First-principles data

formula & space group & system & theory & result \\
\hline
trigonal O$_{6}$SnTeTl$_{2}$ & P$\bar{3}$1c & 119Sn Mössbauer spectrum & r2SCAN+rVV10 & isomer shift against CaSnO3 or SnO2 (Sn) 0.18 mm/s; quadrupole splitting (Sn) -0.48 mm/s; field gradient Vzz (Sn) 5.84 ×10²¹ V/m²; field gradient's asymmetry (Sn) 0.00 \\
Ti3Ta2Ge3 & P63/mcm & - & r²SCAN & shear modulus 66.8 GPa; Young's modulus 175 GPa; Poisson ratio 0.31; density 9.01 g/cm³; hydrostatic bulk modulus 155 GPa; universal anisotropy index 0.82 \\
tetragonal Ce$_{4}$ClI$_{3}$O$_{4}$ & P4mm & - & r2SCAN+rVV10 & nearest neighbours (Ce–O) 2.35 Å; nearest neighbours (Ce–Cl) 3.17 Å; nearest neighbours (Ce–I) 3.42 Å \\
tetragonal Ga$_{4}$Mn$_{2}$Ti & I4/mmm & - & r²SCAN & bulk modulus 92 GPa \\
Ba4AuBi2As2 & C2/m & - & r2SCAN+rVV10 & states at the Fermi level per eV per atom of its element (Ba 5d) 0.046; states at the Fermi level per eV per atom of its element (Au 5d) 0.006; states at the Fermi level per eV per atom of its element (Bi 6s) 0.016; states at the Fermi level per eV per atom of its element (Bi 6p) 0.22; states at the Fermi level per eV per atom of its element (As 4s) 0.002; states at the Fermi level per eV per atom of its element (As 4p) 0.043 \\
trigonal Am$_{2}$O$_{6}$Pu & P$\bar{3}$m1 & - & r2SCAN+U & absorption of a small sphere in water (400 to 700 nm) 7.7 μm²/μm³; absorption of a small sphere in water (700 to 1350 nm) 15 μm²/μm³ \\
triclinic CoO$_{12}$P$_{4}$ & P$\bar{1}$ & - & r2SCAN+U & volume 12.2 Å³/atom \\
triclinic HNaP & P1 & - & r²SCAN & electrons per atom (filled shells, P 3p) 3.9; band centre from the valence band top (filled shells, P 3p) -2.26 eV; electrons per atom (filled shells, H 1s) 1.0; band centre from the valence band top (filled shells, H 1s) -6.32 eV \\
orthorhombic CaIn$_{6}$Sc$_{5}$ & Immm & - & r²SCAN & interband ε2 (0.5 eV) 20; interband ε2 (0.75 eV) 28; interband ε2 (1 eV) 40; interband ε2 (1.25 eV) 35; interband ε2 (1.5 eV) 28; interband ε2 (2 eV) 20 \\
rhombohedral BiBr$_{6}$InNa$_{2}$ & R3 & - & r2SCAN+rVV10 & electron mass (in the ab plane) 1.5 m_e; electron mass (along c) 1.4 m_e \\
monoclinic AgSSeY & P2$_{1}$ & - & r²SCAN & electron density of states mass 0.46 m_e; effective density of conduction states at 300 K 7.9e+18 per cm³; distance to the next conduction band 0.22 eV; hole mass 0.62 m_e; hole density of states mass 0.60 m_e; effective density of valence states at 300 K 1.2e+19 per cm³ \\
LiLuPdSi & F-43m & - & HSE06 & calculated band gap 0.69 eV \\